Computed values

Crystal & Symmetry & Case & Theory & Result \\
\hline
sodium iridium lead oxide NaIrPb$_2$O$_6$ & R3 & vanadium substitutional on lead (site 1 of 2), substituted fraction x = 1/6 & r²SCAN & lattice constant a 5.493 Å; lattice constant c 15.34 Å; mean distance from the doped site to its 6 nearest neighbours 1.960 Å; change in volume per atom -1.657 % \\
barium strontium tin sulfide Ba$_2$Sr$_2$SnS$_5$ & Cm & - & GGA-PBEsol & volume 28.4 Å³/atom \\